First-principles data

Calculations on PbGa4O7 (lead gallium oxide) in Pmn2_1 with r²SCAN yield a net moment of 0.00 μB per atom.
With r²SCAN, we obtain for a (010)-oriented surface of Hf4C3 (hafnium carbide) in C2/c a work function of 3.33 eV.
With r2SCAN+rVV10, we obtain for Sn3Te2Se in P-3m1 an elongation of the equilibrium shape of 1.04, a flatness of the equilibrium shape of 1, a share of the equilibrium shape on its main form of face of 34 %, a mean surface energy of the equilibrium shape of 0.355 J/m², a formation energy of a 5 nm particle of -0.246 eV per atom and a sphericity of the equilibrium shape of 0.96.
With r²SCAN, we obtain for Ca2Ni3Si5 (calcium nickel silicide) in Ibam a mean energy of a set of vacancies of 1.54 eV.
Calculations on SrNi10Bi6 intermetallic in Pnma with r²SCAN yield a bulk modulus of 85 GPa.
With r²SCAN, we obtain for Hf2Ni7 intermetallic in C2/m a bulk modulus of 207 GPa.
Calculations on N in an interstitial position in TiVC (titanium vanadium carbide) in I-42d with r²SCAN yield a binding energy of one added N atom of 2.55 eV, a volume that one added N atom takes up of 0.2 Å³ and a change of the cell's net moment with one N atom added of 0.00 μB.
Calculations on TiNbC2 in R-3m with r²SCAN yield a net moment of 0.00 μB per atom.
Calculations on Na3CrF6 in P21/c with r²SCAN yield a shear modulus of 28 GPa and a Young's modulus of 72 GPa.
With r2SCAN+rVV10, we obtain for Cd32SnTe31 in P-43m a net moment of 0.03 μB per atom.
Calculations on the (001) surface of V4W3Al in Pmmm with r²SCAN yield an adsorption energy of H2O by r2SCAN of -0.75 eV, an adsorption energy of NH3 by r2SCAN of -1.07 eV and an adsorption energy of H2O less that of NH3 by r2SCAN of 0.322 eV.
With r2SCAN+rVV10, we obtain for a (110)-oriented Cd5Te4S surface in Imm2 a surface energy of 0.51 J/m².
Calculations on Hf4NbN5 (hafnium niobium nitride) in I4/m (compare: mixture) with RPBE yield a volume in RPBE of 11.79 Å³ per atom and a formation energy in RPBE of -1.349 eV per atom.
With r2SCAN, against HSE06's band edges, we obtain for Bi-site Zn in La4Bi2O9 (lanthanum bismuth oxide) in P1 a defect's donor level, below the conduction-band bottom of 2.89 eV, a defect's acceptor level, above the valence-band top of 0.76 eV and a defect's deepest level, from the nearer band edge of 0.76 eV.
Calculations on AgSn2P (silver tin phosphide) in R-3m with r²SCAN yield a density of 6.99 g/cm³, an energy above competing phases of 125 meV/atom, a cohesive energy of 3.10 eV/atom and a states at Fermi level of 0.32 per eV per atom.
With r²SCAN, we obtain for BaLaSn intermetallic in I4/mmm a density of 5.41 g/cm³, an energy above competing phases of 30 meV/atom, a cohesive energy of 3.80 eV/atom and a states at Fermi level of 0.50 per eV per atom.
Calculations on a (210)-oriented surface of TaGe (tantalum germanide) in Pnma with r²SCAN yield a surface energy of 0.85 J/m².
With HSE06, we obtain for Ba6Mg7F26 (barium magnesium fluoride) in Immm a calculated least direct gap of 9.32 eV.
With r²SCAN, we obtain for B in an interstitial position in LaIrO3 (lanthanum iridium oxide) in Pnma a binding energy of one added B atom of -0.79 eV, a volume that one added B atom takes up of 9.3 Å³ and a change of the cell's net moment with one B atom added of 1 μB.
With r²SCAN, we obtain for La4Ge2Sb in I-42d an energy of formation of -1.09 eV per atom.
With r²SCAN, we obtain for Zn15RuO16 (zinc ruthenium oxide) in P1 a volume of 12.0 Å³ per atom.
Calculations on Sc4TaRu5 intermetallic in P4/mmm with r²SCAN yield a shear modulus of 77 GPa and a Young's modulus of 202 GPa.
With r2SCAN+rVV10, we obtain for a (100)-oriented SnHgAg2Se2S2 surface in C2 an ionization potential of 5.40 eV.
Calculations on Ta2RhH2 (tantalum rhodium hydride) in I4/mmm with PBEsol yield a net moment of 0.00 μB per atom.
Calculations on the (01-18) surface of Zr3NbC2N2 in R-3m with r²SCAN (remark: on (01−18), N next to Nb, H to N and Nb) yield a barrier to splitting adsorbed NH3 in r2SCAN of 0.76 eV and a transition-state energy for splitting NH3 in r2SCAN of -0.259 eV.
With r²SCAN, we obtain for Mg2ZrCu intermetallic in P4/mmm a density of 4.48 g/cm³, an energy above competing phases of 108 meV/atom, a cohesive energy of 3.24 eV/atom and a states at Fermi level of 0.62 per eV per atom.
With r2SCAN+rVV10, we obtain for Pb15OsTe24 (lead osmium telluride) in P1 an energy of formation of -0.25 eV per atom.
Calculations on the (221) surface of B2 NiSi in Pm-3m (no spin) with r²SCAN (remark: perhaps lowered by a distortion) yield a surface energy of 0.44 J/m².
Calculations on the (010) surface of Sr8Ta15NbO48 in P1 with r²SCAN yield a surface energy of 1.35 J/m².
With r²SCAN, we obtain for LiAl3As2Te2 in P-4m2 a shear modulus of 23 GPa and a Young's modulus of 59 GPa.
With LDA, we obtain for a (041)-oriented HoGeSi surface in Cmcm a surface energy of 1.09 J/m².
With r²SCAN, we obtain for Y3AsS2 in P-3m1 an energy of formation of -2.13 eV per atom.